baddeleyite-type hafnium dioxide, Ag at the Hf position (Ag_Hf), M_tot = 0 μ_B at q = -1, M_tot = 1 μ_B at q = -2 by DD-r2SCAN (remark: the host also self-traps holes; such barriers missed their lab check, and real ones can be far lower) => classical barrier for hole capture at charge state -2 (configuration-coordinate diagram) 0.43 eV, hole capture barrier from Marcus theory (initial charge state -2) 0.27 eV
Ge (germanium), substitutional Cr (Cr_Ge), M_tot = 2 μ_B at q = 0, M_tot = 3 μ_B at q = -1 by HISS (remark: may be a broken-symmetry spin state; the carrier changes its orbital on the way; from an extrapolated curve; such barriers missed their lab check, and real ones can be far lower) => ΔEb for electron capture, q = 0 (classical, from potential energy curves along the configuration coordinate) 0.49 eV, classical barrier for hole capture at charge state -1 (configuration-coordinate diagram) 0.17 eV
hafnon (hafnium orthosilicate), vacant Si site (Va_Si), M_tot = 1 μ_B at q = -1, M_tot = 2 μ_B at q = -2, metastable state at q = -2 by r²SCAN (remark: one charge is never the lowest (negative U); a lower electronic state was found; such barriers missed their lab check, and real ones can be far lower) => ΔEb for electron capture, q = -1 (classical, from potential energy curves along the configuration coordinate) 0.01 eV, Marcus barrier for electron capture in charge state -1 0.01 eV
monoclinic zirconium oxide (P2_1/c), vacant O site (Va_O), O site type: 4 × Zr at mean 2.21 Å, spin polarization 1 μB at q = +1 and 0 μB at q = 0, metastable minimum used for q = +1 by r²SCAN (remark: such barriers missed their lab check, and real ones can be far lower) => ΔEb for electron capture, q = +1 (classical, from potential energy curves along the configuration coordinate) 0.06 eV, Marcus barrier for electron capture in charge state +1 0.05 eV